Simulation summary

Zr3FeIr2Ga2Al (Cm) by r²SCAN => μ_0M 0.15 T, DOS spin polarization at E_F -73 %
LiBa4Np3O12 (R-3) by r2SCAN+U => μ_0M 0.21 T
Li4Co3Ti3Sn2O16 (Cm) by r2SCAN+U => μ_0M 0.041 T
Ca2AgCoF8 (Cmmm) by r2SCAN+U => μ_0M 0.27 T, DOS spin polarization at E_F -100 %
tetragonal MnCoSi₂ (P4/mmm) by r²SCAN => μ_0M 0.038 T, DOS spin polarization at E_F 22 %
orthorhombic FePtCu (Imm2) by r²SCAN => μ_0M 1.04 T, DOS spin polarization at E_F -44 %
rhombohedral NiPt₂Ag (R3̄m) by r²SCAN => μ_0M 0.28 T, DOS spin polarization at E_F -43 %
rhombohedral Cu₃MgCr₈Se₁₆ (R3m) by r²SCAN => μ_0M 0.44 T, DOS spin polarization at E_F 61 %
monoclinic Tl₂UCl₆ (C2/m) by r2SCAN+U => μ_0M 0.082 T
Sr3Pa2PuP6 (C2/m) by r2SCAN+rVV10 => μ_0M 0.21 T, DOS spin polarization at E_F 56 %
monoclinic Sr₂CaTaO₆ (P2₁/c) by r²SCAN => μ_0M 0.081 T, DOS spin polarization at E_F -100 %
tetragonal Hf₄MnCu (P4/mmm) by r²SCAN => μ_0M 0.36 T, DOS spin polarization at E_F -37 %
orthorhombic Cr₂Pt₅Al (Pbam) by r²SCAN => μ_0M 0.71 T, DOS spin polarization at E_F 83 %
La2Ni3Ga5 (Ibam) by r²SCAN => μ_0M 0.018 T, DOS spin polarization at E_F -5 %
orthorhombic Sc₃B₄ (Immm) by r²SCAN => μ_0M 0.12 T, DOS spin polarization at E_F 42 %
monoclinic RbPuNbO₆ (C2) by r2SCAN+U => μ_0M 0.13 T